Simulation summary

NbCl5 (I4/m) by HSE06 => calculated VBM–CBM gap 2.73 eV; vs observed: NbCl5 (C2/m): band gap 2.7 eV